First-principles data

LC-ωPBE-D3(BJ)/SMD//B3LYP-D4 run on the aqueous cleavage of the Si-O bond of Si(OSi(OH)3)2F-OSi(OH)3 (a cluster model of SiO2) by F⁻, 3 further explicit waters, etchant at 1 mol/L, associative path (remark: this method missed its lab check; in ωB97M-V/SMD it lies below a neighboring minimum, so is no barrier from that side) finished: activation free energy from the separated reactants to the first transition state (Si–F bond formation) at 25 °C = 25.3 kJ/mol
transition-state theory on r2SCAN+rVV10 run on BPSG dielectric containing three boron and two phosphorus atoms per 14 silicon atoms (represented by Si28B6P4O75), reaction B-O + HCl → B-Cl + H-O of one molecule with one B-O bond, B–O scission at a site chosen as representative, 1.35 Å bond, target B bound to 3 O, leaving-group O shared by 1 B and 1 Si with a bridging angle of 142° (remark: not checked against measurements; the glass is a bond-switching model; may be several orders of magnitude too high; the highest of 2 saddles; no tunnelling or back reaction) finished: log10 of the rate constant in s⁻¹ from the pre-reaction complex at 25 °C = -14.3, lg r at 25 °C (reaction frequency r per bond in s⁻¹, gas uptake equilibrated at 1 bar) = -18.8
rev-vdW-DF2 run on Mo(NH2)Cl3 adsorbed on the Mo/N-terminated (001) surface of β-Mo2N (remark: this method missed its lab check) finished: formation energy referenced to solid Mo and gas-phase HCl, NH3 and H2 = -5.96 eV
HSE06 ΔSCF on r2SCAN geometries run on diamond cubic Si [Fd-3m], Se on Si's site next to interstitial O, charge +2, atom: Se with 4 Si at 2.43 to 2.53 Å and 1 O at 2.92 Å, part of the defect (remark: such values missed their lab check, which had only other elements; one k-point can split like atoms by about 0.3 eV; less sure, as charge may have moved towards the hole) finished: Se 3d binding energy minus that of selenium substituting for silicon in charge state 0 = 1.33 eV
PBEsol run on V_O in a TiN(111)/m-HfO2(001)/TiN(111) stack, site coordinated to 2 Hf and 1 Ti, 2.1 Å from the electrode's surface plane at interface 1, 6.3×10¹³ cm⁻² (remark: one site in one model; the oxide holds a little charge at the Fermi level; only its sign was checked against measurements) finished: change in electron barrier height, ΔΦB,n (positive = higher EWF) = -0.04 eV
r2SCAN run on wurtzite GaN [P63mc], P on Ga's site, charge +2, C3v symmetry, atom: the defect's P, with 4 N as neighbours finished: Einstein wavenumber ν̃_E in the stiffest direction with the remaining atoms held fixed = 571 cm-1, middle principal Einstein frequency of the atom with the rest of the lattice held fixed = 568 cm-1, Einstein-oscillator wavenumber ν̃_E for one atom vibrating along its axis of smallest force constant in an otherwise rigid lattice = 560 cm-1
transition-state theory on rev-vdW-DF2//r2SCAN+rVV10 run on AlN(10-10) surface terminated by one NH2 per top-layer Al and one H per top-layer N, reaction N-AlMe2* + NH3 → N-AlMe(NH2)* + CH4 (co-reactant's ligand exchange; following N-H* + AlMe3 → N-AlMe2* + CH4; the grafted Al is bonded to one N and one NH2 of the surface), 0.93 nm² surface cell (remark: r2SCAN+rVV10 missed its lab check on barriers; a higher saddle may lie on the way) finished: log₁₀ of the rate of crossing the barrier from the gas, per free site, in s⁻¹, at p = 1 Torr and T = 100 °C = -12.4, log₁₀ of the rate of crossing the barrier from the gas, per free site, in s⁻¹, at p = 1 Torr and T = 200 °C = -9.1, log₁₀ of the rate of crossing the barrier from the gas, per free site, in s⁻¹, at p = 1 Torr and T = 300 °C = -7.0, log₁₀ of the rate of crossing the barrier from the gas, per free site, in s⁻¹, at p = 1 Torr and T = 400 °C = -5.4, log₁₀ of the first-order rate constant for reaction from the adsorbed state, in s⁻¹, at 100 °C = -6.3, log₁₀ of the first-order rate constant for reaction from the adsorbed state, in s⁻¹, at 200 °C = -2.3
r2SCAN run on amorphous In-Ga-Zn oxide (In:Ga:Zn = 1:2:1), O atom (bonded to 2 In and 1 Ga; 3.04 Å from the defect) at interstitial H (charge +1; as a hydroxyl; nearest metals Zn at 2.4 Å, Ga at 2.4 Å, In at 2.4 Å, Ga at 2.8 Å and In at 2.8 Å) (remark: such values missed their lab check; a learned potential made the glass) finished: ¹⁷O NMR quadrupolar coupling parameter C_Q = 4.95 MHz, ηQ = 0.66
r2SCAN+rVV10//rev-vdW-DF2 run on the reaction N2H4* → 2 NH2* on Ru(0001) precovered with 1.3 (EtCp) per nm², 1.59 nm² cell (remark: the same calculation in rev-vdW-DF2 missed its lab check on clean surfaces' barriers; the clean surface's cell may differ in width) finished: difference in gas-referenced transition-state energy between the covered and clean surfaces (covered − clean) = 0.31 eV
transition-state theory on HSE06-D3(BJ)//r2SCAN+rVV10 run on amorphous Al2O3 film surface with an areal OH density of 7.2/nm², reaction O-H* + AlMe3 → O-AlMe2* + CH4 (AlMe3 = trimethylaluminium), 1.11 nm² slab cell, gas phase at 10 Pa (remark: r2SCAN+rVV10 missed its lab check on sticking probabilities; a lower path may exist; includes a surface proton's move; one patch of a glass that a learned potential made; the slab has a lower form) finished: log10 of the net rate per site in s⁻¹ at 150 °C, ignoring competing reactions = 4.5, log10 of the net rate per site in s⁻¹ at 250 °C, ignoring competing reactions = 4.4, log10 of the net rate per site in s⁻¹ at 350 °C, ignoring competing reactions = 4.4, log10 of the net rate per site in s⁻¹ at 450 °C, ignoring competing reactions = 4.4
B2GP-PLYP-D3(BJ)//ωB97X-D3(BJ) run on the gas-phase dissociative electron attachment e⁻ + MoCp2Br → MoCpBr⁻ + Cp (remark: not checked against measurements) finished: thermochemical reaction threshold ΔE(0 K) = 2.88 eV
optB86b-vdW run on 5-layer stack of WSe2 in AbA BcB CbC AcA CaC stacking, stacking notation starts at the bottom, capitals mark anions (remark: not checked against measurements) finished: interplanar spacing across the van der Waals gap between layers 1 and 2 from the bottom = 3.198 angstrom, interplanar spacing across the van der Waals gap between layers 2 and 3 from the bottom = 3.187 angstrom, interplanar spacing across the van der Waals gap between layers 3 and 4 from the bottom = 3.199 angstrom, interplanar spacing across the van der Waals gap between layers 4 and 5 from the bottom = 3.188 angstrom